DFT results

rSCAN run on rutile PtO₂ (remark: doubtful: it includes the strain energy of another functional's geometry) finished: heat of formation = -0.58 eV atom⁻¹ [observed: PtO2 (phase not stated): formation enthalpy = -134 kJ/mol, or -0.464 eV/atom (298 K)]
PBE+D3(BJ) run on ordered Bi₂S₁.₅Te₁.₅ (Cm), biaxial ε_∥ = +1.6%, (100) plane finished: harmonic mean of the directional hole effective masses = 0.338 mₑ, energy difference ΔE with respect to the unstrained lattice = 3.365 meV atom⁻¹, half-trace of the in-plane stress tensor (compression negative) = 1.150 GPa
PBEsol run on HgSrN (P42/mmc) finished: lowest zone-center optical phonon frequency (negative if imaginary) = 34.45 cm^-1
r2SCAN run on orthorhombic RuB₂, biaxial ε_∥ = +0.8%, (001) plane finished: D(E) averaged from about 0.2 eV below to about 0.2 eV above E_F = 0.193 states/eV per atom, energy difference ΔE with respect to the unstrained lattice = 2.206 meV atom⁻¹, half-trace of the in-plane stress tensor (compression negative) = 4.929 GPa